DFT results

Q: What does DFT (r2SCAN) give for Ba₅Ta₄O₁₅ (space group #164)?
A: The ε_elec from r2SCAN is 4.40.

Q: What does DFT (r2SCAN) give for Cs₂RbYF₆ (space group #225)?
A: The ε_elec from r2SCAN is 2.12.

Q: What does DFT (r2SCAN) give for kesterite copper zinc tin sulphide?
A: The ε_elec from r2SCAN is 9.28.
In experiments on it, the electronic permittivity is 6.95 (Sellmeier extrapolation to infinite wavelength, spectroscopic ellipsometry).

Q: What does DFT (r2SCAN) give for stannite CZGeS (space group #121)?
A: The ε_elec from r2SCAN is 7.87.
Experimentally, Cu2ZnGeS4 (phase not stated) has an electronic permittivity of 6.3 (Sellmeier extrapolation to infinite wavelength, spectroscopic ellipsometry).

Task: estimate the DFT (r2SCAN) result for KAg₂TaSe₄ (space group #40).
Answer: ε_elec from r2SCAN 5.00

Task: estimate the DFT (r2SCAN) result for zircon-type scandium orthoarsenate.
Answer: ε_elec from r2SCAN 3.84

Task: estimate the DFT (r2SCAN) result for Ag₂AlBSe₄ (space group #82).
Answer: ε_elec from r2SCAN 7.02

Task: estimate the DFT (r2SCAN) result for Cu₂BeGeS₄ (space group #82).
Answer: ε_elec from r2SCAN 7.86

Task: estimate the DFT (r2SCAN) result for ordered Cd₀.₅Zn₀.₅Te (space group #122).
Answer: ε_elec from r2SCAN 7.70

Task: estimate the DFT (r2SCAN) result for MgCd7O8 (space group P3m1).
Answer: ε_elec from r2SCAN 5.67

Q: What does DFT (r2SCAN) give for Sr₃AlHO₄ (space group #140)?
A: The ε_elec from r2SCAN is 3.46.

Q: What does DFT (r2SCAN) give for Na₅InS₄ (space group #11)?
A: The ε_elec from r2SCAN is 3.72.